compound	space group	case	method	relative energy vs. the P1 ordering with 71% heteroatomic pairs [meV per atom]
AlGaSTeSe	P1, No. 1	P1 configuration, 36% heteroatomic pairs	HSE06	0.076